Within r2SCAN, V_Si near the interface of SiO2 on the 4H polytype of SiC, (1-100) face (2.8 Å inside the 4H-SiC as measured from interface 1, site with 4 bonds to C) (remark: one site in one model; shallow levels aren't counted; the defect moves or rebonds away from this site) is found to have a lowest-formation-energy charge state with the Fermi level at the valence band edge of 4H-SiC of 2 e and a thermodynamically stable charge state with the Fermi level at the 4H-SiC CBM of -3 e.